At the GGA-PBEsol level, Nb4AsP3 in C2 (+1.5% biaxial strain in the (001) plane) shows an electronic density of states near the Fermi level (within about 0.2 eV) of 0.131 states/eV per atom, a strain-induced change in total energy of 9.642 meV/atom and a mean in-plane stress (negative in compression) of 6.216 GPa.
According to SCAN+rVV10, ZrSnS2Te2 in P3m1 (+1.5% uniaxial strain along [11-20]) has a volume of 27 Å3/atom.
At the PET-OMat-S+D3(BJ) (machine-learned potential) level, Na2ThCl6 in #162 shows an arithmetic mean of the Voigt and Reuss shear moduli of 6.72 GPa, a polycrystalline Young's modulus (Hill) of 17.10 GPa, a c11 of 29.74 GPa, a c12 of 9.92 GPa, a c13 of 5.61 GPa and a c33 of 16.71 GPa.
At the r2SCAN+D3(BJ) level, CdSnO3 (cadmium metastannate) in #11 (remark: without LO-TO splitting) shows a maximum zone-center phonon frequency (no LO-TO splitting) of 689 1/cm.
According to PET-MAD-S 1.6 (machine-learned potential), MgCdO2 in #122 has a minimum optical phonon frequency ω_min at the Γ point (imaginary modes negative) of 101.7 1/cm, a Tr(κL)/3 at 300 K of 14.60 W/(m·K), an in-plane (⊥ c) lattice thermal conductivity at 300 K of 14.81 W/(m·K), a κL,c(300 K) of 14.19 W/(m·K) and an isotopically pure lattice thermal conductivity κ_pure at 300 K, averaged over x, y and z of 15.29 W/(m·K).
According to r²SCAN, Co2Si2Ge in #164 has a volume of 12 Å3/atom.
At the r2SCAN+rVV10 level, SrZnS2O8 in #164 shows a formation energy per atom of -2.0 eV atom⁻¹.
At the HSE level, BaMg3S4 in #194 (on the lattice of BaMg3Se4) shows a theoretical band gap of 2.8 eV.
At the MACE-MPA-0 (machine-learned potential) level, Mg2V4CN in #164 (remark: without LO-TO splitting) shows a maximum zone-center phonon frequency (no LO-TO splitting) of 586 1/cm.
According to r²SCAN, Co4Ti3Fe in #229 (remark: without LO-TO splitting) has a maximum zone-center phonon frequency (no LO-TO splitting) of 315 1/cm.
According to LDA, CuIn3P2S2 in #115 has an arithmetic mean of the Voigt and Reuss shear moduli of 29.30 GPa, a polycrystalline Young's modulus (Hill) of 77.62 GPa, a c11 of 125.4 GPa, a c12 of 37.27 GPa, a c13 of 61.13 GPa and a c33 of 94.72 GPa.
At the rVV10 level, MnS2 (manganese disulfide) in #164 shows a minimum optical phonon frequency ω_min at the Γ point (imaginary modes negative) of 245.2 1/cm.